extra Ni atom in porous organosilicate glass (SiCOH) with two methyl groups to three Si, total cell charge -1, mean over cells of the lowest-energy site / r2SCAN (remark: the glass is a bond-switching model) / Bader effective charge of Ni, positive for electron loss 0.20 e / total spin moment of the cell 1 Bohr magnetons
wurtzite ZnS with Cd on 8.33% of the cation sites, stress-free, one quasi-random Zn44Cd4S48 cell, single domain / r2SCAN+rVV10 (remark: not checked against measurements) / piezoelectric charge constant d33 2.8 pm/V / piezoelectric charge constant d31 -1.7 pm/V / piezoelectric charge constant d15 -5.2 pm/V / effective piezoelectric coefficient d33,f of a clamped film along c 1.65 pm/V